Simulation summary

Sc$_2$Ge$_2$S$_5$ (P$\bar{3}$m1, no. 164); DFT (LDA); hole mass (harmonic mean over directions) 0.603 m_e
TiCrS$_4$ (P2/m, no. 10), freestanding sheet, 1-layer slab; DFT-r2SCAN; density of states within about 0.2 eV of the Fermi level 0.290 states/eV per atom; spin polarisation near the Fermi level 68.19 %; largest spin moment on one atom 2.572 μB
VW2NbO8 (Pmmm); DFT-r2SCAN (remark: doubtful); density of states within about 0.4 eV of the Fermi level 0.518 states/eV per atom
Ge$_2$SiN$_4$ (I$\bar{4}$2d, no. 122), C$_{\mathrm{N}}$ center, sublattice concentration 1/16; PBE+D3; net spin moment of the cell 1 μB; largest spin moment on one atom 0.779 μB
1T-PtSe2 (P-3m1), sheet, 5 layers; DFT-r2SCAN; density of states within about 0.2 eV of the Fermi level 0.155 states/eV per atom
europium(II) sulfide (EuS) (Fm$\bar{3}$m, no. 225); DFT-PBE; mean Fermi velocity 1.623 10⁵ m/s; largest spin moment on one atom 6.725 μB
ordered InSe$_{0.5}$S$_{0.5}$ (Pm, no. 6); PBE+D3(BJ); volume 27.8 Å³/atom
Ga$_3$Al$_3$P$_2$As$_4$ (P3m1, no. 156), Pb$_{\mathrm{Ga}}$ center (site 3 of 3), sublattice concentration 1/9; DFT-PBEsol; theoretical widest gap near the Fermi level 0.343 eV; theoretical gap between filled and empty levels 0.000 eV
WSSe (P-3m1), sheet, 4 layers; MS2; ionization potential 4.59 eV
fluorite-type scandium dihydride (Fm$\bar{3}$m, no. 225), (110) surface plane, 8.4 Å thick; DFT-r2SCAN; theoretical band gap 0.00 eV
MoSSe (P-1), In substituting for Mo (site 1 of 2), 1 in 8; PBE+D3(BJ); lattice constant a 3.262 Å; lattice constant b 5.672 Å; lattice constant c 12.82 Å; mean distance from the doped site to its 6 nearest neighbours 2.618 Å; change in volume per atom 3.368 %
GaAlO$_3$ (R$\bar{3}$, no. 148), (0001) surface plane, 8.9 Å thick; DFT-PBE; ionization potential 6.54 eV
ScSnSbTe$_4$ (R3m, no. 160); rev-vdW-DF2; theoretical smallest direct gap 0.495 eV
Sn$_2$Si$_5$Ge$_7$ (Imm2, no. 44), Va$_{\mathrm{Sn}}^{0}$ center, 28-atom supercell, elemental reference states; PET-MAD-S 1.6 (machine-learned potential); formation energy 2.53 eV
Na$_2$CuO$_2$ (Immm, no. 71), (010) surface plane, 4.5 Å thick; RPBE; density of states within about 0.2 eV of the Fermi level 0.730 states/eV per atom; largest spin moment on one atom 0.000 μB
ordered W$_{0.6}$Mo$_{0.4}$ (C2/m, no. 12), (100) surface plane, 10.6 Å thick; vdW-DF-cx; work function 4.30 eV